Computed values

monoclinic FeCoSi4 (C2/m), (001) facet, thickness t = 12.9 Å / DFT-PBEsol (remark: doubtful) / density of states within about 0.2 eV of the Fermi energy 0.575 states/eV per atom
ZrNbC2 (R-3m) / DFT-r2SCAN / density of states within about 0.2 eV of the Fermi energy 0.307 states/eV per atom / average Fermi velocity 6.577 10⁵ m/s
cubic Fe (Fm-3m), (001) facet, thickness t = 3.4 Å / DFT-PBEsol / density of states within about 0.2 eV of the Fermi energy 0.893 states/eV per atom / electron spin polarization in an energy window around E_F -41.04 % / maximum spin magnetic moment on a single atom 2.593 μB
monoclinic MnFe2Co2 (C2/m), (001) facet, thickness t = 4.5 Å / DFT-PBE / density of states within about 0.2 eV of the Fermi energy 1.153 states/eV per atom / electron spin polarization in an energy window around E_F -19.53 % / maximum spin magnetic moment on a single atom 2.772 μB
fcc Ir, (001) facet, thickness t = 17.3 Å / WC / density of states within about 0.2 eV of the Fermi energy 0.943 states/eV per atom
monoclinic WMo2 (C2/m), (010) facet, thickness t = 6.6 Å / vdW-DF2 / density of states within about 0.2 eV of the Fermi energy 0.991 states/eV per atom
orthorhombic Ti2IrCo2Al (Amm2) / DFT-PBE / density of states within about 0.2 eV of the Fermi energy 0.742 states/eV per atom
tetragonal RuO2 (I41/amd), (110) facet, thickness t = 5.4 Å / DFT-PBEsol / density of states within about 0.2 eV of the Fermi energy 1.085 states/eV per atom
monoclinic Sn4Ge3 (C2/m), (001) facet, thickness t = 18.5 Å / DFT-PBE / density of states within about 0.2 eV of the Fermi energy 0.491 states/eV per atom
C40 NbSi2 (P6222), (0001) facet, thickness t = 8.8 Å / DFT (LDA) / density of states within about 0.2 eV of the Fermi energy 0.798 states/eV per atom
cubic NiCoAl (F-43m), (110) facet, thickness t = 9.7 Å / revPBE / density of states within about 0.2 eV of the Fermi energy 1.357 states/eV per atom / electron spin polarization in an energy window around E_F -68.80 % / maximum spin magnetic moment on a single atom 1.367 μB
B20 MnSi, (001) facet, thickness t = 4.5 Å / DFT-PBEsol / density of states within about 0.2 eV of the Fermi energy 0.639 states/eV per atom / electron spin polarization in an energy window around E_F -21.34 % / maximum spin magnetic moment on a single atom 2.622 μB
C49 TiSi2 (Cmcm) / DFT (LDA) / density of states within about 0.2 eV of the Fermi energy 0.269 states/eV per atom
PdNi3, (110) surface slab, thickness ≈ 8 Å, indexed as {111} in the underlying cubic cell, In substituted for the outermost Pd / DFT-PBEsol / density of states within about 0.2 eV of the Fermi energy 1.501 states/eV per atom / electron spin polarization in an energy window around E_F -65.53 % / maximum spin magnetic moment on a single atom 0.624 μB
TaV4 (C2/m), (110) surface, 8.1 Å film / DFT-PBE / density of states within about 0.2 eV of the Fermi energy 1.473 states/eV per atom
SrRu2As2 (I4/mmm) / DFT-PBE / density of states within about 0.2 eV of the Fermi energy 0.329 states/eV per atom
rhombohedral ordered Ta0.5Nb0.5C (R-3m), (010) facet, thickness t = 7.9 Å / DFT-PBE / density of states within about 0.2 eV of the Fermi energy 0.475 states/eV per atom
trigonal TaNb2C3 (P-3m1), (10-10) facet, thickness t = 5.4 Å / r²SCAN+rVV10 / density of states within about 0.2 eV of the Fermi energy 0.316 states/eV per atom
Fe2Ni (I4/mmm), (110) surface, 5.3 Å film / DFT-PBE / density of states within about 0.2 eV of the Fermi energy 1.134 states/eV per atom / electron spin polarization in an energy window around E_F -67.37 % / maximum spin magnetic moment on a single atom 2.896 μB
tetragonal Sr2CuO4 (I4/mmm), (001) facet, thickness t = 12.1 Å / DFT (LDA) (remark: doubtful) / density of states within about 0.2 eV of the Fermi energy 0.393 states/eV per atom
ordered ThSi0.5Ge0.5, (010) surface slab, film thickness ~12 Å, plane indexed on the ordered lattice / DFT-r2SCAN / density of states within about 0.2 eV of the Fermi energy 0.762 states/eV per atom
alpha-Ti (P63/mmc) / DFT-PBEsol / density of states within about 0.2 eV of the Fermi energy 1.085 states/eV per atom / average Fermi velocity 2.742 10⁵ m/s
trigonal Pb3Si2C3 (P3m1), two-dimensional (2D) nanosheet, 1-layer / DFT (LDA) / density of states within about 0.2 eV of the Fermi energy 0.161 states/eV per atom
monoclinic RuRh (C2/m), (001) facet, thickness t = 16.5 Å / r²SCAN+rVV10 / density of states within about 0.2 eV of the Fermi energy 1.216 states/eV per atom